Simulation summary

Within r²SCAN, LaCu$_3$S$_3$ in P-31m, trigonal is found to have a La 5d orbital occupancy per atom of 2.0, a La 4f orbital occupancy per atom of 0.3, a DOS-weighted average of E − E$_{VBM}$ over occupied La 4f states of -1.89 eV, a Cu 3d orbital occupancy per atom of 9.7, a DOS-weighted average of E − E$_{VBM}$ over occupied Cu 3d states of -2.18 eV and a S 3p orbital occupancy per atom of 4.8.

Within r²SCAN+rVV10 shifted to the HSE06 gap, Mg(H$_2$SO$_4$)$_2$(HSO$_4$)$_2$ in P2$_1$/c, monoclinic is found to have a long-wavelength refractive index of 1.55, an optical permittivity ε$_{opt}$ of 2.40, a 589 nm refractive index of 1.56, a birefringence Δn at long wavelengths of 0.057, a birefringence (λ = 589 nm) of 0.059 and an Abbe number (ν$_d$) of 91.

Ba$_2$RhPdGe in P4/nmm, tetragonal was studied in r²SCAN, where its C11 equals 82.3 GPa, its C12 equals 35.1 GPa, its C13 equals 24.6 GPa, its C33 equals 49.1 GPa, its C44 equals 7.8 GPa and its C66 equals 38.2 GPa.

NbVB4 in Immm was studied in r²SCAN, where its unscreened plasma energy of the conduction electrons equals 4.85 eV, its energy of the lowest-lying plasmon equals 23.50 eV, its −ε$_1$/ε$_2$ at 633 nm equals 0.78, its absorptance averaged over the solar spectrum in the opaque limit equals 32 %, its visible transmittance T$_{vis}$ at a film thickness of 10 nm equals 29 % and its mean imaginary dielectric constant ε₂ due to interband transitions at wavelengths of 800 to 2500 nm equals 66.

CaNiPdO4 in Imma was studied in r²SCAN+U, where its principal component of the electric field gradient at the calcium site equals -2.21 ×10²¹ V/m², its EFG asymmetry parameter η at the Ca site equals 0.10, its magnitude of e²qQ/h at the Ca site equals 2.18 MHz, its position of the highest-frequency peak in the calcium NQR spectrum equals 0.466 MHz, its principal component of the electric field gradient at the nickel site equals 6.73 ×10²¹ V/m² and its EFG asymmetry parameter η at the Ni site equals 0.09.

Zr$_4$Ta$_2$In$_3$N$_3$ in C2/c, monoclinic was studied in r²SCAN, where its plasma frequency equals 3.18 eV, its Fermi velocity v$_F$ (rms) equals 4.06 ×10⁵ m/s, its ρ·λ equals 21.5 ×10⁻¹⁶ Ω m², its minimum plasma energy ħω_p equals 2.09 eV, its largest principal value of ω$_p$ equals 3.67 eV and its electrical resistivity times electron mean free path (ρ·λ) for transport along the best axis equals 16.7 ×10⁻¹⁶ Ω m².

Ca$_2$NpHfN$_4$ in P2/m, monoclinic was studied in r²SCAN, where its maximum spin moment within an atomic sphere equals 2.57 μ_B.

Within r²SCAN+rVV10, SrLa5As6 in C2/m is found to have a V/N of 29.7 Å3/atom.

Within r²SCAN, ZrTa2B6 in P6/mmm is found to have a L* of 83, an a* value of 1, a CIELAB b* (+ yellow, − blue) of 13 and a C* of 13.

Within r²SCAN+U, Ba$_4$Y$_2$Cu$_5$FeO$_{14}$ in Cmmm, orthorhombic is found to have a principal component of the electric field gradient at the barium site of 8.94 ×10²¹ V/m², an EFG asymmetry parameter η at the Ba site of 0.93, a magnitude of e²qQ/h at the Ba site of 51.0 MHz, a position of the highest-frequency peak in the barium NQR spectrum of 29.0 MHz, a principal component of the electric field gradient at the yttrium site of -1.88 ×10²¹ V/m² and an EFG asymmetry parameter η at the Y site of 0.69.

CoTa$_2$Se$_5$ in Cmcm, orthorhombic was studied in r²SCAN+rVV10, where its ΔE$_f$ equals -0.79 eV atom⁻¹.

Within HSE06, BaMo(BO3)2 in P-1 is found to have a theoretical E$_g$ of 1.90 eV.

Within HSE06, CdZn$_4$Se$_4$S in Imm2, orthorhombic is found to have a theoretical min. direct gap of 2.30 eV and a theoretical E$_g$^SOC of 2.21 eV.

Ca4ZrTi3Ge4O20 in P-1 was studied in r²SCAN, where its density of states effective mass for electrons equals 1.7 mₑ, its conduction band effective density of states N$_c$ at 300 K equals 5.8e+19 cm^-3, its ΔE to next CB equals 0.18 eV, its m$_h$ equals 3.6 mₑ, its DOS effective mass m*$_{DOS}$ (holes) equals 5.0 mₑ and its hole effective density of states (Nv) at 300 K equals 2.8e+20 cm^-3.

L10 NiPd was studied in r²SCAN, where its m(Ni) equals 0.96 μ_B and its m(Pd) equals 0.34 μ_B.

NdMnGe in P4/nmm was studied in r²SCAN, where its L* equals 75, its a* value equals 1, its CIELAB b* (+ yellow, − blue) equals 4 and its C* equals 4.